Q: What does r2SCAN give for In₄PtMg (I4/mcm)?
A: The elastic constant (C11) is 117 GPa, the elastic constant (C12) is 40.3 GPa, the elastic constant (C13) is 52.5 GPa, the elastic constant (C33) is 126 GPa, the elastic constant (C44) is 20.8 GPa and the elastic constant (C66) is 35.2 GPa.

Q: What does r2SCAN give for Zr5Pb3S (P63/mcm)?
A: The elastic constant (C11) is 213 GPa, the elastic constant (C12) is 82.5 GPa, the elastic constant (C13) is 61.9 GPa, the elastic constant (C33) is 190 GPa and the elastic constant (C44) is 60.3 GPa.

Q: What does r²SCAN+rVV10 give for P4S10 (P-1)?
A: The elastic constant (C45) is -0.6 GPa, the elastic constant (C46) is -1.0 GPa and the elastic constant (C56) is 1.0 GPa.

Q: What does r2SCAN give for Ni₄Mg₃P₄ (Immm)?
A: The elastic constant (C44) is 76.0 GPa, the elastic constant (C55) is 47.8 GPa and the elastic constant (C66) is 52.6 GPa.

Q: What does r2SCAN give for Mg3Si9B36C (R3m)?
A: The elastic constant (C11) is 385 GPa, the elastic constant (C12) is 85.3 GPa, the elastic constant (C13) is 59.4 GPa, the elastic constant (C33) is 343 GPa, the elastic constant (C44) is 101 GPa and the elastic constant (C14) is -14.6 GPa.

Task: estimate the r2SCAN result for Sr2ScOsO6 (P21/c).
Answer: elastic constant (C46) -1.7 GPa

Q: What does r2SCAN give for Y₃CS₂ (C2/m)?
A: The elastic constant (C46) is 19.4 GPa.

Task: estimate the r²SCAN+U+rVV10 result for W₂Rb₃Cl₉ (P6₃/mmc).
Answer: elastic constant (C11) 36.3 GPa, elastic constant (C12) 13.0 GPa, elastic constant (C13) 9.3 GPa, elastic constant (C33) 30.0 GPa and elastic constant (C44) 5.1 GPa

Task: estimate the r²SCAN+U result for Mn₂TiV₃P₆O₂₄ (P1).
Answer: elastic constant (C24) 9.3 GPa, elastic constant (C25) 3.3 GPa, elastic constant (C26) 16.9 GPa, elastic constant (C34) 5.4 GPa, elastic constant (C35) -15.1 GPa and elastic constant (C36) 1.6 GPa

Q: What does r2SCAN give for Ru₃TiP₂ (Pmc2₁)?
A: The elastic constant (C11) is 382 GPa, the elastic constant (C12) is 194 GPa, the elastic constant (C13) is 158 GPa, the elastic constant (C22) is 471 GPa, the elastic constant (C23) is 172 GPa and the elastic constant (C33) is 330 GPa.

Task: estimate the r2SCAN result for TaTi₄B₆ (Cmmm).
Answer: elastic constant (C11) 592 GPa, elastic constant (C12) 70.1 GPa, elastic constant (C13) 111 GPa, elastic constant (C22) 497 GPa, elastic constant (C23) 130 GPa and elastic constant (C33) 453 GPa

Task: estimate the r2SCAN result for Na5VO5 (Pbcm).
Answer: elastic constant (C44) 28.1 GPa, elastic constant (C55) 36.3 GPa and elastic constant (C66) 21.3 GPa

Task: estimate the r2SCAN result for AlNi₂Ba (Pmmn).
Answer: elastic constant (C11) 127 GPa, elastic constant (C12) 34.5 GPa, elastic constant (C13) 30.7 GPa, elastic constant (C22) 95.4 GPa, elastic constant (C23) 41.9 GPa and elastic constant (C33) 77.4 GPa

Task: estimate the r2SCAN result for AgScCr₂O₈·2H₂O (P-1).
Answer: elastic constant (C45) 2.1 GPa, elastic constant (C46) 1.1 GPa and elastic constant (C56) 4.3 GPa

Q: What does r2SCAN give for Sc3ZnGa3 (C2/m)?
A: The elastic constant (C46) is 2.7 GPa.

Task: estimate the r2SCAN result for Ga₂Ca₈Ge (C2/m).
Answer: elastic constant (C46) 1.3 GPa

Task: estimate the r2SCAN result for Pt₄PdTi₅ (P4/mmm).
Answer: elastic constant (C11) 372 GPa, elastic constant (C12) 71.9 GPa, elastic constant (C13) 145 GPa, elastic constant (C33) 336 GPa, elastic constant (C44) 105 GPa and elastic constant (C66) 45.4 GPa

Task: estimate the r2SCAN result for PbFCl-type CaHCl (P4/nmm).
Answer: elastic constant (C11) 99.1 GPa, elastic constant (C12) 24.8 GPa, elastic constant (C13) 35.1 GPa, elastic constant (C33) 42.8 GPa, elastic constant (C44) 36.0 GPa and elastic constant (C66) 36.1 GPa

Task: estimate the r²SCAN+rVV10 result for Ba₆TeSe₅ (C2/m).
Answer: elastic constant (C44) 31.3 GPa, elastic constant (C55) 31.5 GPa, elastic constant (C66) 23.2 GPa, elastic constant (C15) -11.5 GPa, elastic constant (C25) 11.5 GPa and elastic constant (C35) -0.1 GPa

Task: estimate the r2SCAN result for In₃NiMg (P2₁/m).
Answer: elastic constant (C46) -3.6 GPa

Task: estimate the r²SCAN+rVV10 result for Ba₃Sb (Pnma).
Answer: elastic constant (C11) 34.8 GPa, elastic constant (C12) 15.0 GPa, elastic constant (C13) 11.1 GPa, elastic constant (C22) 25.1 GPa, elastic constant (C23) 8.3 GPa and elastic constant (C33) 21.3 GPa

Task: estimate the r2SCAN result for Mn5Si2 (P41212).
Answer: elastic constant (C11) 215 GPa, elastic constant (C12) 24.4 GPa, elastic constant (C13) 40.6 GPa, elastic constant (C33) 199 GPa, elastic constant (C44) 67.6 GPa and elastic constant (C66) 78.8 GPa

Task: estimate the r2SCAN result for RhSi₃P₃ (P1).
Answer: elastic constant (C45) -12.9 GPa, elastic constant (C46) 12.4 GPa and elastic constant (C56) 11.3 GPa

Q: What does r²SCAN+rVV10 give for Mg4TeSe3 (R3m)?
A: The elastic constant (C11) is 73.5 GPa, the elastic constant (C12) is 35.6 GPa, the elastic constant (C13) is 31.0 GPa, the elastic constant (C33) is 79.3 GPa, the elastic constant (C44) is 13.4 GPa and the elastic constant (C14) is 6.7 GPa.

Task: estimate the r2SCAN result for La3Y13O24 (C2).
Answer: elastic constant (C46) -0.6 GPa

Q: What does r2SCAN give for Zr2ON2 (P1)?
A: The elastic constant (C24) is 0.6 GPa, the elastic constant (C25) is 0.4 GPa, the elastic constant (C26) is -7.0 GPa, the elastic constant (C34) is -0.3 GPa, the elastic constant (C35) is -0.9 GPa and the elastic constant (C36) is 7.5 GPa.

Q: What does r2SCAN give for aluminate sodalite Al₆Sr₄O₁₂S?
A: The elastic constant (C11) is 123 GPa, the elastic constant (C12) is 72.3 GPa and the elastic constant (C44) is 38.9 GPa.

Task: estimate the r2SCAN result for Cr₄Zr₄Si₇ (I4/mmm).
Answer: elastic constant (C11) 283 GPa, elastic constant (C12) 75.1 GPa, elastic constant (C13) 60.9 GPa, elastic constant (C33) 261 GPa, elastic constant (C44) 106 GPa and elastic constant (C66) 101 GPa

Q: What does r2SCAN give for MoP2 (Cmc21)?
A: The elastic constant (C11) is 319 GPa, the elastic constant (C12) is 91.4 GPa, the elastic constant (C13) is 104 GPa, the elastic constant (C22) is 406 GPa, the elastic constant (C23) is 106 GPa and the elastic constant (C33) is 315 GPa.

Task: estimate the r²SCAN+rVV10 result for C12H9FN2O (Cc).
Answer: elastic constant (C46) 5.3 GPa

Task: estimate the r2SCAN result for Sn₂Mn₂Sc₂C (C2/m).
Answer: elastic constant (C46) -2.5 GPa

Task: estimate the r²SCAN+rVV10 result for AuLaSrSeS₂ (Cmcm) (remark: elastically unstable).
Answer: elastic constant (C44) -12.2 GPa, elastic constant (C55) 26.3 GPa and elastic constant (C66) 35.6 GPa